- AlGaZnS$_{4}$ (space group I$\bar{4}$, no. 82): AFQMC atomisation energy per atom 3.939 eV per atom
- Al$_{2}$AgS$_{3}$I (space group Cm, no. 8): AFQMC atomisation energy per atom 3.919 eV per atom
- PbSi$_{5}$C$_{6}$ (space group Pmm2, no. 25): AFQMC atomisation energy per atom 6.016 eV per atom
- Al$_{2}$GaAs$_{2}$Sb (space group Cm, no. 8): AFQMC atomisation energy per atom 3.584 eV per atom
- cubic perovskite rubidium zinc fluoride: AFQMC atomisation energy per atom 3.783 eV per atom
- PbSe2 (space group Pnnm): AFQMC atomisation energy per atom 3.157 eV per atom
- TlCaSeCl (space group R3m, no. 160): AFQMC atomisation energy per atom 3.776 eV per atom
- Na$_{2}$RbSbO$_{4}$ (space group I$\bar{4}$2m, no. 121): AFQMC atomisation energy per atom 3.856 eV per atom
- Al2Te5 (space group I4/m): AFQMC atomisation energy per atom 3.092 eV per atom
- B$_{7}$NSb$_{6}$ (space group R3, no. 146): AFQMC atomisation energy per atom 4.216 eV per atom
- Be$_{2}$SiCN$_{4}$ (space group I2$_{1}$2$_{1}$2$_{1}$, no. 24): AFQMC atomisation energy per atom 5.623 eV per atom
- PbCsCO$_{3}$F (space group P$\bar{6}$m2, no. 187): AFQMC atomisation energy per atom 4.868 eV per atom
- Mg$_{2}$GeSiN$_{4}$ (space group I$\bar{4}$, no. 82): AFQMC atomisation energy per atom 4.934 eV per atom
- RbKH$_{2}$F$_{4}$ (space group I422, no. 97): AFQMC atomisation energy per atom 3.645 eV per atom
- Na$_{2}$SiN$_{2}$ (space group C2/m, no. 12): AFQMC atomisation energy per atom 3.549 eV per atom
- Be$_{2}$Si$_{2}$P$_{3}$As (space group C2, no. 5): AFQMC atomisation energy per atom 4.178 eV per atom
- Be$_{2}$Si$_{2}$P$_{3}$Sb (space group C2, no. 5): AFQMC atomisation energy per atom 4.031 eV per atom
- AlB2As3 (space group Imm2): AFQMC atomisation energy per atom 4.222 eV per atom
- boron antimonide (BSb) (space group P4$_{2}$/mnm, no. 136): AFQMC atomisation energy per atom 4.013 eV per atom
- barium nitride hydride (Ba$_{2}$NH) (space group P$\bar{3}$m1, no. 164): AFQMC atomisation energy per atom 3.380 eV per atom
- CsRbH2Se2 (space group P1): AFQMC atomisation energy per atom 2.765 eV per atom
- α-rubidium azide (space group I4/mcm, no. 140): AFQMC atomisation energy per atom 3.928 eV per atom
- KH$_{2}$N (space group P2$_{1}$/m, no. 11): AFQMC atomisation energy per atom 3.015 eV per atom
- sodium aluminate (NaAlO$_{2}$) (space group I$\bar{4}$2d, no. 122): AFQMC atomisation energy per atom 5.398 eV per atom